## V2MnRu3 [P4/mmm, no. 123]
WC results
remark: not the ground state
volume per atom: 13 Å³/atom